First-principles data

crystal	symmetry	method	remark	transverse speed of sound in a polycrystal [km/s]	elastic Debye temperature [K]
Ba<sub>2</sub>Sr<sub>2</sub>AsSe<sub>2</sub>I	P2/m	PET-OMat-S+D3(BJ) (machine-learned potential)	-	2.055	207.2
Sn<sub>3</sub>CSi<sub>6</sub>	Cm	PET-OMAD-S (machine-learned potential)	-	3.114	371.7
RbScZnBr<sub>4</sub>Cl<sub>2</sub>	C2	SevenNet-l3i5+D3(BJ) (machine-learned potential)	-	1.365	144.4
RbScGeBr<sub>2</sub>Cl<sub>4</sub>	C2	PET-OMat-S (machine-learned potential)	-	1.362	140.2
Ga<sub>5</sub>PAs<sub>4</sub>	I-4	HISS	-	3.267	385.0
Ba<sub>10</sub>CaLa	I4/mmm	PBEsol	-	1.310	114.5
Mn<sub>4</sub>Rh<sub>4</sub>BiSb<sub>3</sub>	P-43m	SevenNet-l3i5 (machine-learned potential)	-	1.712	214.1
Pb<sub>3</sub>CdSeTe<sub>3</sub>	Amm2	PBEsol	-	1.478	155.0
Zn2Cd2STe3	C2	Stillinger-Weber (force field)	-	2.101	228.8
LiCoBr<sub>4</sub>	I-4	r2SCAN	-	1.113	117.2
LiSeAsS	Pm	rev-vdW-DF2	-	2.353	282.4
HfSn<sub>3</sub>S<sub>8</sub>	P2	PBEsol	-	2.311	276.1
Mg2Cd2TeS3	Cm	PBEsol	-	2.006	227.5
Rh<sub>2</sub>FeAl	P4/mmm	HSE06	-	3.354	470.4
Ba<sub>4</sub>TeSeH<sub>4</sub>	Cmmm	PBEsol	-	1.835	209.9
Mg<sub>2</sub>La<sub>3</sub>Zn	Cmmm	PBEsol	-	2.080	226.6
VWCu<sub>2</sub>	Cmmm	HSE06	-	2.432	344.6
Mg<sub>2</sub>Y<sub>2</sub>AgAu<sub>3</sub>	I4mm	PET-OMAD-S (machine-learned potential)	-	1.756	215.9
Cd<sub>3</sub>SnSe<sub>4</sub>	Pm-3m	PET-OMAD-S (machine-learned potential)	-	1.988	232.2
RbCdIrBrCl<sub>5</sub>	P1	PBEsol	-	1.271	136.8
BeCdSe<sub>2</sub>	Pmc2<sub>1</sub>	PBEsol	-	2.254	268.5
GePtS2Se2	Imm2	PBEsol	-	2.264	270.4
Ag2HgSiSTe3	Cm	PBEsol	-	1.343	147.8
BaSrCaFeO<sub>5</sub>	Imm2	PBEsol	doubtful	3.376	470.0
Ag4Cd2Si2SeS7	Pm	PET-OMat-S (machine-learned potential)	-	1.909	224.3
Nb5V3Au4	P1	SevenNet-l3i5 (machine-learned potential)	doubtful: it relaxed to a cell whose proportions differ from the given one's by over 8%	1.766	231.4
AuVO<sub>3</sub>	Cm	r2SCAN	-	1.826	243.8
Li3AgAu2At6	P31m	PBEsol	-	0.795	81.69
CuAl	Pmma	r2SCAN	-	3.218	455.5
V2CuPd5	I4/mmm	SevenNet-0 (machine-learned potential)	-	2.146	295.3
TaNbS2	P-31m	PET-OMat-S (machine-learned potential)	-	3.379	448.5
MoCo<sub>5</sub>RhGa	Pmmm	SevenNet-l3i5 (machine-learned potential)	-	2.809	407.5